The reaction Si-H* + MoO2Cl2 → Si-Cl* + MoHO2Cl at a full inhibitor layer of butylphosphonic acid (bound by BuPO3H2 + H* → PC4H10O3* + H2; 5.1 per nm²) on Si(100)-(2×1), with one H on each dimer atom (1.18 nm² cell) was studied in rev-vdW-DF2//r2SCAN+rVV10 (remark: not checked against measurements), where its reaction energy including product desorption, relative to the separated reactants equals 1.27 eV.